Within r²SCAN, BaMn2Sn2 (I4/mmm) is found to have a density of states within about 0.2 eV of the Fermi energy of 0.221 states/eV per atom and a max. atomic spin moment m_s of 4.099 Bohr magnetons.
A15 RhNb3 (ε_biax = +0.75% in the (001) plane) was studied in r2SCAN+SOC, where its density of states within about 0.2 eV of the Fermi energy equals 0.657 states/eV per atom, its E(ε) − E(0) equals 2.610 meV/atom and its mean in-plane stress σ_∥ (positive = tensile) equals 3.249 GPa.
Within LDA, Cu4NiCa (No. 187) is found to have a density of states within about 0.2 eV of the Fermi energy of 0.362 states/eV per atom.
Within r²SCAN, AgIrHfSc (No. 216) (in the ScHfIrRh lattice) is found to have a density of states within about 0.2 eV of the Fermi energy of 0.677 states/eV per atom, an average electron speed at the Fermi level of 4.181 10⁵ m/s, a direction-averaged Drude plasma frequency of 4.540 eV and a direction-averaged ρλ of 10.73 10⁻¹⁶ Ω m².
Zn2Mo (No. 166) was studied in r²SCAN, where its density of states within about 0.2 eV of the Fermi energy equals 0.498 states/eV per atom, its average electron speed at the Fermi level equals 5.128 10⁵ m/s, its direction-averaged Drude plasma frequency equals 5.190 eV, its basal-plane Drude plasma energy ħω_p equals 5.525 eV, its Drude plasma energy ħω_p along the c axis equals 4.445 eV and its direction-averaged ρλ equals 10.52 10⁻¹⁶ Ω m².
Within r²SCAN, AlCuTe2 (No. 160) ([1-100] axis strained by +4.5%, remaining dimensions unchanged) is found to have a density of states within about 0.2 eV of the Fermi energy of 0.073 states/eV per atom, an E(ε) − E(0) of 15.02 meV/atom and a uniaxial stress (+ tensile, − compressive) of 3.756 GPa.
Within r²SCAN, ZrCr2SiC4 (P3m1) (on the lattice of TiCr2SiC4) (remark: doubtful: the average over energy may be far from the value at the Fermi level itself, and can even change the other way) is found to have a density of states within about 0.2 eV of the Fermi energy of 0.389 states/eV per atom.
rock-salt InAs (No. 225) was studied in OFR2, where its density of states within about 0.2 eV of the Fermi energy equals 0.561 states/eV per atom and its average electron speed at the Fermi level equals 7.966 10⁵ m/s.